According to DFT-r2SCAN, the (100) surface plane of intermetallic Ni7Ga3 (C2/m) has a surface energy per unit area of 1.85 J/m^2.
According to DFT-r2SCAN, the (001) surface of LaMg8Al4 (I4/mmm) has a surface energy per unit area of 0.83 J/m^2.